Simulation summary

When LiBe2AlS4 (space group Pc) is calculated with DFT-r2SCAN, the formation enthalpy is -1.31 eV atom⁻¹.

When β-NaFeO2-type ZnGeN2 is calculated with r2SCAN+rVV10, the formation enthalpy is -0.40 eV atom⁻¹.